Simulation summary

Task: estimate the HSE03+SOC result for LaY4Al5(1 0 1) in P4/mmm, tetragonal (10.6 Å film).
Answer: theoretical band gap 0.0 eV

Q: What does PBEsol give for inverse Heusler Mn2CoGe in F-43m (remark: doubtful)?
A: The theoretical band gap is 0.0 eV.

Q: What does r2SCAN give for MgZn5GeO8 in Immm, orthorhombic?
A: The theoretical band gap is 2.2 eV.

Task: estimate the r2SCAN+rVV10 result for the (001) surface of V3WCr in C2/m (17.5 Å film).
Answer: theoretical band gap 0.0 eV

Task: estimate the TM result for ScCuSnS3(1 1 0) in Cmc21, orthorhombic (7.2 Å film).
Answer: theoretical band gap 1.3 eV

Q: What does HISS give for the (100) surface of IrSbS in Pca21 (6.0 Å film)?
A: The theoretical band gap is 1.1 eV.

Task: estimate the PBEsol result for BaHgAsF(1 0 0) in P4/nmm, tetragonal (6.7 Å film).
Answer: theoretical band gap 0.2 eV

Task: estimate the HSE06+D3(BJ) result for Hf3Zr2S5Se5 in Cm, monoclinic.
Answer: theoretical band gap 1.3 eV